r2SCAN+rVV10 shifted to the HSE06 gap predicts that rhombohedral Pb2HgI4 [R-3m] has a refractive index for 589 nm light polarised normal to the c axis of 2.73 and a refractive index for 589 nm light polarised parallel to the c-axis of 2.77.

r2SCAN+U+rVV10 shifted to the HSE06 gap gives triclinic FeTeCl7 [P1] an index of refraction at 40° to the b-axis for a wavelength of 589 nm of 2.04, an index of refraction at 589 nm for light polarized 37° from the c-axis of 2.07 and a n(589 nm) at 32° from the a axis of 2.09.

r2SCAN+rVV10 shifted to the HSE06 gap gives monoclinic K2PmBiSe4 [P2/m] a refractive index at 589 nm nearly normal to the ab plane of 2.65, a n(589 nm) at 5° from the a axis of 2.97 and a n_b(589 nm) of 3.03.

r2SCAN shifted to the HSE06 gap with spin–orbit coupling gives triclinic Rb6U2Mo4O21 [P-1] a n(589 nm) at 41° from the a axis of 1.86, an index of refraction at 589 nm for light polarized 16° from the c-axis of 1.88 and an index of refraction at 50° to the b-axis for a wavelength of 589 nm of 1.89.

r2SCAN shifted to the HSE06 gap predicts that Bi2Mo3O12 [C2/c] has a n_b(589 nm) of 2.29, a n(589 nm) at 27° from the a axis of 2.39 and an index of refraction at 589 nm for light polarized 46° from the c-axis of 2.45.

r2SCAN+U shifted to the HSE06 gap predicts that orthorhombic Li2VF4 [Imma] has a refractive index along the a axis at 589 nm of 1.45, a n_b(589 nm) of 1.51 and a refractive index for 589 nm light polarised parallel to the c-axis of 1.47.

r2SCAN shifted to the HSE06 gap gives monoclinic lanthanum tantalate a n(589 nm) at 18° from the a axis of 2.12, an index of refraction at 589 nm for light polarized 29° from the c-axis of 2.14 and a n_b(589 nm) of 2.15.

r2SCAN+rVV10 shifted to the HSE06 gap gives monoclinic Cs3CePu2Te6 [C2/m] a refractive index at 589 nm nearly normal to the ab plane of 2.32, a n(589 nm) at 3° from the a axis of 2.58 and a n_b(589 nm) of 2.59.

r2SCAN+rVV10 shifted to the HSE06 gap predicts that orthorhombic ZnBeTe2 [Pmc2_1] has a refractive index along the a axis at 589 nm of 2.83, a n_b(589 nm) of 2.85 and a refractive index for 589 nm light polarised parallel to the c-axis of 2.88.

r2SCAN+rVV10 shifted to the HSE06 gap gives C10H10N4 [P21212] a refractive index along the a axis at 589 nm of 1.89, a n_b(589 nm) of 2.00 and a refractive index for 589 nm light polarised parallel to the c-axis of 1.59.

r2SCAN+rVV10 shifted to the HSE06 gap gives hexagonal Rb3Os2Br9 [P6_3/mmc] a refractive index for 589 nm light polarised normal to the c axis of 1.89 and a refractive index for 589 nm light polarised parallel to the c-axis of 2.03.

r2SCAN+rVV10 shifted to the HSE06 gap gives triclinic C10H10ClFN2OS [P-1] an index of refraction at 43° to the b-axis for a wavelength of 589 nm of 1.59, an index of refraction at 589 nm for light polarized 35° from the c-axis of 1.95 and a n(589 nm) at 38° from the a axis of 2.06.

r2SCAN+rVV10 shifted to the HSE06 gap predicts that monoclinic Ru(NH3)4(HSO3)2 [P2_1/c] has an index of refraction at 589 nm for light polarized 50° from the c-axis of 1.70, a n(589 nm) at 24° from the a axis of 1.78 and a n_b(589 nm) of 1.81.

r2SCAN shifted to the HSE06 gap gives BaYBO4 [P21/m] a refractive index n at 589 nm for polarisation normal to (100) of 1.88, a n_b(589 nm) of 1.88 and a refractive index for 589 nm light polarised parallel to the c-axis of 1.91.

r2SCAN+U shifted to the HSE06 gap predicts that triclinic Tl2SrUBr8 [P-1] has a n(589 nm) at 34° from the a axis of 1.85, an index of refraction at 589 nm for light polarized 22° from the c-axis of 1.92 and an index of refraction at 52° to the b-axis for a wavelength of 589 nm of 1.96.

r2SCAN shifted to the HSE06 gap gives LiSrRhF6 [P312] a refractive index for 589 nm light polarised normal to the c axis of 1.55 and a refractive index for 589 nm light polarised parallel to the c-axis of 1.54.